## HfTa2Nb2C5 (space group R-3m), W substituting for Ta, 1 in 8
r²SCAN+D3(BJ) results
substitution energy E_sub: 1.87 eV